Simulation summary

revPBE predicts that AlSb [F-43m] (remark: of the electrons alone, at long wavelengths) has a refr. index of 3.45 and a Δn of 0.000. In the lab, it shows a refractive index of 3.18.